At the DFT (r2SCAN) level, Lu₂NbO₈Ta (I-4, tetragonal) (remark: doubtful: the cell and its end members may not have kept one structure) shows a formation energy referenced to the I41/a phases of LuNbO₄ and LuTaO₄ of 0.106 meV atom⁻¹.